First-principles data

crystal	symmetry	method	remark	spin polarization near E<sub>F</sub> [%]
TiBiSe<sub>2</sub>	P-6m2	HSE06	doubtful	28.54